Computed values

amorphous InGaZnO4 (a-InGaZnO4), O atom (neighbours Ga at 1.88 Å (which has 4 O), Zn at 2.04 Å (4 O), In at 2.11 Å (5 O), Zn at 2.37 Å (4 O); 2.05 Å from the defect) at an O vacancy (charge +2; the missing O was bonded to 2 In and 2 Zn; nearest metals Zn at 2.1 Å, In at 2.3 Å, In at 2.4 Å, Zn at 2.6 Å and Ga at 3.2 Å) by r²SCAN with a full core hole (remark: such values missed their lab check; a learned potential made the glass) → oxygen K-edge absorption threshold shift ΔE relative to the same atom in the absence of the defect -0.24 eV, O K-edge XAS spectral centroid relative to that of the same atom in the absence of the defect -0.39 eV